First-principles data

Within r²SCAN, orthorhombic barium bromate [Fdd2, #43] is found to have a calculated E_g of 5.00 eV. Within r²SCAN, tetragonal palladium platinum antimonide PdPt6Sb [P4/mmm, #123] is found to have a lightness (L*) of 84, a redness (a*) of 0.00, a CIELAB b* of 3 and a C* (CIELAB color) of 3. Within r²SCAN, tetragonal TaV2Pt intermetallic [P42/mmc, #131] is found to have a ħω_p (intraband, unscreened) of 2.54 eV, a smallest eigenvalue of the unscreened plasma frequency tensor of 2.13 eV, a lowest plasmon frequency of 15.32 eV, a plasmonic quality factor −ε_1/ε_2 at 633 nm of 0.11, an absorptance averaged over the solar spectrum in the opaque limit of 36 % and a T_vis of a 10 nm film of 13 %. Within r2SCAN+U, triclinic BiCrGeO5 [P-1, #2] is found to have an average electron effective mass of 0.75 m0. Within r2SCAN+rVV10, monoclinic AuTeSe [P2/c, #13] is found to have an average volume of gold atoms by Bader partitioning of 22.4 Å3, an average volume of tellurium atoms by Bader partitioning of 27.7 Å3 and an average volume of selenium atoms by Bader partitioning of 24.2 Å3. Within r2SCAN+rVV10, monoclinic cesium lithium thallium chloride CsLi2TlCl6 [Cm, #8] is found to have a hole effective mass at 5° from the normal to the ab plane of 2.3 m0, an effective mass of holes in the b direction of 3.0 m0 and a hole mass 5° off the a-axis of 4.3 m0. Within r2SCAN shifted to the HSE06 gap, monoclinic calcium gallium iridium oxide Ca2GaIrO6 [P21/c, #14] is found to have a long-wavelength index of refraction of 2.76, a clamped-ion dielectric permittivity ε(∞) of 7.61, a 589 nm refractive index of 1.57, a double refraction at long wavelengths of 0.166, a birefringence value (Δn) at λ = 589 nm of 1.225 and a photon energy hν at the 1 per micron onset of direct absorption of 1.53 eV. La3AsTe2 [C2/m] was studied in r2SCAN+rVV10, where its partial DOS of La 5d states at E_F per eV and La atom equals 0.73, its partial DOS of La 4f states at E_F per eV and La atom equals 0.12, its partial DOS of As 4s states at E_F per eV and As atom equals 0.003, its partial DOS of As 4p states at E_F per eV and As atom equals 0.054, its partial DOS of Te 5s states at E_F per eV and Te atom equals 0.003 and its partial DOS of Te 5p states at E_F per eV and Te atom equals 0.065. Within r²SCAN, PdAu5In2 [Pbam] is found to have a partial DOS of Pd 4d states at E_F per eV and Pd atom of 0.34, a partial DOS of Au 5d states at E_F per eV and Au atom of 0.10, a partial DOS of In 5s states at E_F per eV and In atom of 0.11 and a partial DOS of In 5p states at E_F per eV and In atom of 0.49. Within r²SCAN, monoclinic Ni6AuZn5 intermetallic [P2/m, #10] is found to have a partial DOS of Ni 3d states at E_F per eV and Ni atom of 0.40, a partial DOS of Au 5d states at E_F per eV and Au atom of 0.15 and a partial DOS of Zn 3d states at E_F per eV and Zn atom of 0.010. orthorhombic VRh intermetallic [Cmmm, #65] was studied in r²SCAN, where its nearest-neighbour spacing d(V–V) equals 2.49 angstrom and its V–Rh nearest-neighbor distance equals 2.53 angstrom. Within r²SCAN, Hf3CrAl3Ge2 [P-62m] is found to have a G-modulus of 70.7 GPa, a Young's modulus of 180 GPa, a negative ratio of transverse to axial strain of 0.27, a ρ_calc of 8.87 g/cm3, a B of 131 GPa and an A_U of 0.36.